First-principles data

[DFT (r2SCAN)] cubic InSb (F-43m, cubic), (110) antiphase boundary, with in-plane displacement from the ideal configuration, normal strain ε_⊥ = −3%, including work against constant σ_⊥ (remark: not checked against measurements): fault energy per unit area = 232 mJ/m²
[DFT (r2SCAN)] O-vacancy defect near the interface of an amorphous HfO2 film on amorphous InGa3Zn2O8, 2.6 Å into the amorphous InGa3Zn2O8 from interface 2, total charge 0, reaction: the O vacancy + H2 → 2 H on its cations (remark: one path at one site in one model; the H2 is bound to the site; only H's modes are counted; not checked against measurements): zero-point energy correction to the forward activation energy, with hydrogen = -0.109 eV, zero-point energy correction to the forward activation energy, with deuterium = -0.077 eV, ΔZPE‡_rev (H) = -0.066 eV, ΔZPE of the reverse barrier with deuterium = -0.046 eV, reaction-energy shift from zero-point motion for ¹H = -0.043 eV, ZPE correction to ΔE_rxn with D in place of H = -0.031 eV
[HSE06 ΔSCF on r2SCAN geometries] rutile SnO2, point defect S_O, charge 0, atom: O with 3 Sn at 1.94 to 2.04 Å, 4.2 Å from the defect (remark: such values missed their lab check): O 1s binding energy shift with respect to the pristine bulk = 0.48 eV
[r2SCAN+rVV10] CF2 on clean Si(100)-p(2×2) with buckled dimers, non-dissociative adsorption, θ = 0.85 nm⁻²: slab deformation energy = 0.34 eV, E(adsorbate in adsorbed geometry) − E(relaxed free adsorbate) = 0.16 eV, interaction energy of the deformed adsorbate and surface = -3.11 eV, ΔE_c,nl on adsorption (nonlocal dispersion term) = -0.14 eV, ΔZPE of adsorption = 0.08 eV, top harmonic vibrational wavenumber of the adsorbate = 1093 cm⁻¹
[HSE06 ΔSCF] film of SiO2 on (001) Si0.5Ge0.5 fully strained to Si, Si atom (bonded to 1 O at 1.66 Å, 2 Si at 2.36 to 2.40 Å and 1 Ge at 2.41 Å; 0.8 Å into the Si0.5Ge0.5 from the interface) in a stack (remark: atoms' shifts narrowly missed their lab check; one small model of the interface; the alloy is an ordered stand-in; the frozen core made Si's shifts 12% too large in test molecules): ΔBE(Si 2p) vs. the Si0.5Ge0.5 interior mean = 0.97 eV
[r2SCAN+rVV10] OSG (SiCOH) with one methyl group per Si atom (modeled as Si22C22O33H66), one CO molecule, saddle-point configuration at one amorphous cell's bottleneck, nearest atom 1.5 Å from the bottleneck center in the gas-free matrix, minimum penetrant–matrix distance O–H 2.38 Å (remark: the glass is a bond-switching model): highest harmonic vibrational wavenumber of the guest in the rigid glass = 2170 cm⁻¹, 2nd highest guest harmonic frequency in the frozen-host approximation = 220 cm⁻¹, 3rd highest harmonic frequency from the guest-only partial Hessian = 160 cm⁻¹, 4th highest harmonic frequency of the guest (host atoms fixed) = 130 cm⁻¹, 5th highest harmonic frequency of the guest (host atoms fixed) = 100 cm⁻¹
[rev-vdW-DF2] MoOCl4 on Mo(321) with 10.8 preadsorbed H atoms per nm², in-plane cell area 1.11 nm² (remark: it may split as it lands): shortest Mo(adsorbate)–Mo(surface) bond length = 2.64 angstrom, smallest bond length between Cl of the adsorbate and Mo of the surface = 2.46 angstrom, smallest bond length between O of the adsorbate and Mo of the surface = 2.05 angstrom, longest Mo-Cl bond length in the adsorbate = 2.58 angstrom, d(Mo–O) in the adsorbate = 2.01 angstrom
[ωB97X-D3(BJ)] gaseous Al(MeCp), name: (methylcyclopentadienyl)aluminium: zero-point energy E_ZP = 3.062 eV